First-principles data

Formula; Symmetry; Method; Remark; Volume [Å³/atom]
europium platinum silver germanide (EuPtAgGe2); I-4m2, tetragonal; DFT (PBEsol); not the ground state; 19.3